{"formula": "reaction H2* → 2 H* on Ru(0001) precovered with 1.3 dmpd per nm²", "case": "1.59 nm² cell, dmpd: 2,4-dimethylpentadienyl", "xc": "optB88-vdW//rev-vdW-DF2", "remark": "the same calculation in rev-vdW-DF2 missed its lab check on clean surfaces' barriers; the clean surface's cell may differ in width", "transition-state destabilisation relative to the clean surface, both energies referenced to the gas (positive = less stable) [eV]": 0.09}
{"formula": "NH3* → NH2* + H* on Mo(110) precovered with 4.5 N(CH3)2/nm²", "case": "surface cell area 1.12 nm²", "xc": "RPBE//rev-vdW-DF2", "remark": "the barrier may be too high, as the path starts above the reactants' lowest state; the layer rearranges into a higher form than its reference, and a lower one may exist", "transition-state destabilisation relative to the clean surface, both energies referenced to the gas (positive = less stable) [eV]": 0.85}
{"formula": "reaction RhCp(CO)2* + O* → RhCp(CO)* + CO2* on Rh(111) precovered with 10.2 O per nm²", "case": "surface cell area 1.57 nm²", "xc": "r²SCAN+rVV10//rev-vdW-DF2", "remark": "the same calculation in rev-vdW-DF2 missed its lab check on clean surfaces' barriers; the slab's lower magnetic state isn't used; the clean surface's cell may differ in width", "transition-state destabilisation relative to the clean surface, both energies referenced to the gas (positive = less stable) [eV]": 1.31}
{"formula": "reaction Ir(MeCp)(chd)* + O* → Ir(cyclo[C(CH2)CHCHCHCH])(chd)* + OH* on Ir(111) precovered with 5.0 O per nm²", "case": "1.61 nm² cell, chd: 1,3-cyclohexadiene", "xc": "RPBE//rev-vdW-DF2", "remark": "the clean surface's cell may differ in width", "transition-state destabilisation relative to the clean surface, both energies referenced to the gas (positive = less stable) [eV]": 0.57}
{"formula": "reaction Ni(acac)* → Ni* + acac* on Al/Ni-terminated NiAl(110) precovered with 12.8 Al per nm²", "case": "0.94 nm² cell, acac: acetylacetonate", "xc": "rev-vdW-DF2", "remark": "this method missed its lab check on clean surfaces' barriers; it binds differently on the clean surface", "transition-state destabilisation relative to the clean surface, both energies referenced to the gas (positive = less stable) [eV]": -2.33}